| crystal | symmetry | system | theory | result | expt. |
|---|---|---|---|---|---|
| cubic AlPtZrLi | F-43m, cubic | - | r2SCAN meta-GGA | ρ<sub>calc</sub> 8.38 g/cc; cohesive energy 5.10 eV per atom | - |
| tetragonal TiRb<sub>3</sub>Cl<sub>2</sub>F<sub>4</sub> | P4/mmm, tetragonal | - | r2SCAN+U | ρ<sub>calc</sub> 3.34 g/cc; energy relative to competing phases 22 meV atom⁻¹ | - |
| Tl2ZnSnSe4 | P42/mcm | - | r2SCAN+rVV10 | ρ<sub>calc</sub> 6.95 g/cc; energy relative to competing phases 36 meV atom⁻¹; cohesive energy 3.12 eV per atom | - |
| rhombohedral Ni<sub>8</sub>FeMg<sub>2</sub>La | R-3m, rhombohedral | - | r2SCAN meta-GGA | ρ<sub>calc</sub> 7.25 g/cc; cohesive energy 4.28 eV per atom; density of states at the Fermi level 0.828 per eV per atom | - |
| SrCaFe2O4 | I4/mmm | - | r2SCAN+U+rVV10 | ρ<sub>calc</sub> 4.84 g/cc; energy relative to competing phases 48 meV atom⁻¹ | - |
| rhombohedral Pd<sub>2</sub>TlTe<sub>3</sub> | R-3m, rhombohedral | - | r2SCAN meta-GGA | ρ<sub>calc</sub> 7.73 g/cc; energy relative to competing phases 15 meV atom⁻¹; cohesive energy 3.25 eV per atom | - |
| orthorhombic GeNF | Iba2, orthorhombic | - | r2SCAN+rVV10 | ρ<sub>calc</sub> 4.48 g/cc; energy relative to competing phases 23 meV atom⁻¹; cohesive energy 4.46 eV per atom | - |
| LiMgF3 | Imm2 | - | r2SCAN meta-GGA | ρ<sub>calc</sub> 2.86 g/cc; energy relative to competing phases 60 meV atom⁻¹; cohesive energy 4.69 eV per atom | - |
| triclinic Ni<sub>3</sub>CoLaB<sub>4</sub> | P-1, triclinic | - | DFT (PBE) | ρ<sub>calc</sub> 6.99 g/cc; energy relative to competing phases 64 meV atom⁻¹; cohesive energy 5.79 eV per atom; density of states at the Fermi level 0.44 per eV per atom | - |
| monoclinic ThCI | C2/m, monoclinic | - | r2SCAN meta-GGA | ρ<sub>calc</sub> 7.37 g/cc; energy relative to competing phases -100 meV atom⁻¹; cohesive energy 5.97 eV per atom; density of states at the Fermi level 0.17 per eV per atom | - |
| monoclinic HgAgI<sub>3</sub> | Cc, monoclinic | no spin | r2SCAN+rVV10 | ρ<sub>calc</sub> 6.14 g/cc; cohesive energy 1.95 eV per atom | - |
| monoclinic Mo<sub>2</sub>CrLiO<sub>8</sub> | P2, monoclinic | - | r2SCAN+U | ρ<sub>calc</sub> 4.97 g/cc | - |
| trigonal GdBrCl | P3m1, trigonal | - | r2SCAN+rVV10 | ρ<sub>calc</sub> 5.42 g/cc; energy relative to competing phases -4 meV atom⁻¹; cohesive energy 4.56 eV per atom | - |
| rock-salt YAs | - | - | DFT (PBE) | ρ<sub>calc</sub> 5.51 g/cc; energy relative to competing phases -373 meV atom⁻¹; cohesive energy 5.15 eV per atom; density of states at the Fermi level 0.11 per eV per atom | density 5.59 g/cm³ (298 K), cohesive energy 1043 kJ/mol (heats of formation) |
| monoclinic WRb<sub>2</sub>Se<sub>4</sub> | C2/m, monoclinic | - | DFT (PBE) | ρ<sub>calc</sub> 3.98 g/cc; energy relative to competing phases 13 meV atom⁻¹; cohesive energy 3.75 eV per atom | - |
| orthorhombic Sc<sub>2</sub>S<sub>3</sub> | Fddd, orthorhombic | - | r2SCAN meta-GGA | ρ<sub>calc</sub> 2.89 g/cc; energy relative to competing phases -126 meV atom⁻¹; cohesive energy 5.58 eV per atom | density 2.91 g/cm³ (orthorhombic, 298 K), cohesive energy 5.71 eV per atom (heats of formation) |
| hexagonal Y<sub>2</sub>CaC | P6<sub>3</sub>/mmc, hexagonal | - | r2SCAN meta-GGA | ρ<sub>calc</sub> 3.47 g/cc; cohesive energy 4.75 eV per atom; density of states at the Fermi level 0.822 per eV per atom | - |
| trigonal TiRb<sub>2</sub>Sb<sub>2</sub>S<sub>6</sub> | P-3, trigonal | - | r2SCAN+rVV10 | ρ<sub>calc</sub> 3.66 g/cc; energy relative to competing phases 20 meV atom⁻¹; cohesive energy 3.81 eV per atom | - |
| orthorhombic Y<sub>2</sub>CoCH<sub>2</sub> | Immm, orthorhombic | - | r2SCAN meta-GGA | ρ<sub>calc</sub> 5.18 g/cc; energy relative to competing phases -36 meV atom⁻¹; cohesive energy 4.83 eV per atom; density of states at the Fermi level 0.16 per eV per atom | - |
| monoclinic Gd<sub>2</sub>LiNaO<sub>4</sub> | P2<sub>1</sub>, monoclinic | - | r2SCAN meta-GGA | ρ<sub>calc</sub> 6.08 g/cc; energy relative to competing phases 25 meV atom⁻¹; cohesive energy 5.74 eV per atom | - |
| trigonal Mg<sub>2</sub>CaAs<sub>2</sub> | P-3m1, trigonal | - | r2SCAN meta-GGA | ρ<sub>calc</sub> 3.40 g/cc; energy relative to competing phases -107 meV atom⁻¹; cohesive energy 3.39 eV per atom | density 3.4 g/cm³ (Al2CaSi2 type, X-ray density) |
| rhombohedral CrTiH<sub>4</sub> | R-3m, rhombohedral | no spin | r2SCAN meta-GGA | ρ<sub>calc</sub> 4.55 g/cc; cohesive energy 3.10 eV per atom; density of states at the Fermi level 0.54 per eV per atom | - |
| monoclinic VMnO<sub>3</sub> | Cc, monoclinic | - | r2SCAN+U | ρ<sub>calc</sub> 4.88 g/cc; energy relative to competing phases 68 meV atom⁻¹ | - |
| monoclinic VAgTl<sub>2</sub>O<sub>4</sub> | P2<sub>1</sub>/m, monoclinic | - | r2SCAN+rVV10 | ρ<sub>calc</sub> 7.86 g/cc; energy relative to competing phases 33 meV atom⁻¹; cohesive energy 4.56 eV per atom | - |
| monoclinic PdAgRb<sub>2</sub>I<sub>6</sub> | P2<sub>1</sub>/c, monoclinic | - | r2SCAN+rVV10 | ρ<sub>calc</sub> 5.28 g/cc; energy relative to competing phases 14 meV atom⁻¹; cohesive energy 2.62 eV per atom; density of states at the Fermi level 0.32 per eV per atom | - |
| yellow TlI | - | - | r2SCAN meta-GGA | ρ<sub>calc</sub> 6.84 g/cc; energy relative to competing phases -320 meV atom⁻¹; cohesive energy 2.42 eV per atom | density 7.1 g/cm³ (298 K), cohesive energy 425 kJ/mol (heats of formation) |
| tetragonal Al<sub>8</sub>Mn<sub>4</sub>Y | I4/mmm, tetragonal | - | r2SCAN meta-GGA | ρ<sub>calc</sub> 4.33 g/cc; energy relative to competing phases -9 meV atom⁻¹; cohesive energy 3.89 eV per atom; density of states at the Fermi level 0.30 per eV per atom | - |
| rhombohedral Sc<sub>2</sub>SbS | R-3m, rhombohedral | - | DFT (PBE) | ρ<sub>calc</sub> 4.74 g/cc; energy relative to competing phases 45 meV atom⁻¹; cohesive energy 4.87 eV per atom; density of states at the Fermi level 0.50 per eV per atom | - |
| CsNa2 | I4/mcm | - | r2SCAN meta-GGA | ρ<sub>calc</sub> 1.57 g/cc; energy relative to competing phases 42 meV atom⁻¹; cohesive energy 0.90 eV per atom; density of states at the Fermi level 0.60 per eV per atom | - |
| orthorhombic Fe<sub>2</sub>B<sub>3</sub>O<sub>8</sub>H | Fmm2, orthorhombic | - | r2SCAN+U | ρ<sub>calc</sub> 4.17 g/cc | - |
| Li3La3Sb4 | I-43d | - | r2SCAN+rVV10 | ρ<sub>calc</sub> 6.12 g/cc; cohesive energy 3.92 eV per atom | - |
| trigonal CuBr | P-3m1, trigonal | - | r2SCAN+rVV10 | ρ<sub>calc</sub> 5.50 g/cc; energy relative to competing phases 42 meV atom⁻¹; cohesive energy 3.12 eV per atom | CuBr (F-43m): cohesive energy 2.9 eV per atom; CuBr (γ, F-43m): density 5.26 g/cm³ (X-ray density) |